{"compound": "ordered Ga2Se1.5Te1.5", "space_group": "C2/m, No. 12", "method": "rev-vdW-DF2", "average Ga-site bond length (6 nearest neighbors) [angstrom]": 2.772}
{"compound": "monoclinic In2Ge2O7", "method": "GGA-PBE", "orientationally averaged effective hole mass (harmonic average) [mₑ]": 1.168}
{"compound": "WNbS4", "space_group": "P-6m2, No. 187", "system": "lattice parameters set to NbWSe4 values", "method": "rVV10", "bulk modulus [GPa]": 23}
{"compound": "Sn3Cu12Sb", "space_group": "Pmm2, No. 25", "system": "biaxially strained by -1.5% in the (001) plane", "method": "GGA-PBE", "volume per atom [Å3/atom]": 14.6}
{"compound": "hexagonal close-packed Sr", "method": "GGA-PBEsol", "remark": "doubtful", "avg. Fermi velocity vF [10⁵ m/s]": 2.440, "Drude plasma frequency for light polarized in the basal plane [eV]": 1.904}
{"compound": "As3N5", "space_group": "Imm2", "system": "on the lattice of P3N5", "method": "SCAN", "theoretical minimum vertical band gap [eV]": 2.679}
{"compound": "Ga3Al2P3Bi2", "space_group": "R3m, No. 160", "method": "MACE-MPA-0 (machine-learned potential)", "volume per atom [Å3/atom]": 25.5}
{"compound": "tetragonal perovskite TiPbO3", "system": "uniaxial strain ∥ [110]: -1.6%", "method": "optB88-vdW", "remark": "doubtful", "average electron effective mass [mₑ]": 0.82}
{"compound": "Au2Cs2I3Cl3", "space_group": "Fmm2, No. 42", "system": "ε = +2.4% along [001], all other strain components zero", "method": "GGA-PBE", "mean NN distance [angstrom]": 2.792, "minimum distance from Au to its nearest neighbors [angstrom]": 2.318, "distance from Au to its farthest first-shell neighbor [angstrom]": 2.718}
{"compound": "AlIn2ScO6", "space_group": "P-6m2, No. 187", "method": "GGA-PBE", "elastic modulus C33 [GPa]": 261.1, "elastic modulus C44 [GPa]": 78.03, "isotropic Poisson ratio (VRH)": 0.317, "longitudinal sound velocity vl (polycrystalline) [km s⁻¹]": 6.888, "speed of sound (shear waves, polycrystal) [km s⁻¹]": 3.568, "ΘD (elastic) [K]": 516.1}
{"compound": "tetragonal TiBaO3", "system": "+1.8% [110]/[001] shear strain", "method": "GGA-PBEsol", "remark": "doubtful: the cells may differ in a second way, such as a distortion that only some of them made, so their differences needn't come from the stated change", "lowest optical phonon frequency at Γ (imaginary shown as negative) [cm-1]": 166.9, "average high-frequency dielectric constant": 5.977, "static refractive index n(0) averaged over directions": 2.445, "observed": "unstrained TiBaO3 (P4mm): electronic permittivity 5.8 (square of refractive index), refractive index 2.365 (at 546 nm)"}
{"compound": "Sn2LaKO6", "space_group": "P4/mmm, No. 123", "method": "GGA-PBE", "remark": "doubtful", "lattice parameter c [angstrom]": 8.260}